Calculated properties

otherwise H-passivated Si(001)-(2×1) surface, band of the bend of SiH bonded to two Si (the higher in wavenumber of 2 such; one mode per cell) at the reacting site after the step Cl* + H* → HCl(g) (with both atoms from the first of two neighbouring top atoms that aren't dimerised (SiH-Cl and SiH-H); each site atom also has an outer H), in-plane cell area of 2.4 nm² / PBEsol (remark: the product may have lower forms) / harm. freq.: 616 cm-1
α-cristobalite SiO2(101) surface with 4.9 single silanol groups per nm², band of the Si-O stretch of O bonded to Hf and Si (mixed with the Hf-O stretch of O bonded to Hf and Si; one mode per cell) at the reacting site before the step O-HfCl3* + N2H4 → O-HfCl2(NHNH2)* + HCl (earlier: HfCl4 binds at O-H and loses Cl as HCl), in-plane cell area of 1.6 nm² / r2SCAN+rVV10 (remark: such values missed their lab check in r2SCAN+rVV10) / harm. freq.: 1030 cm-1 / harmonic frequency of the deuterated isotopologue (D replacing H): 1032 cm-1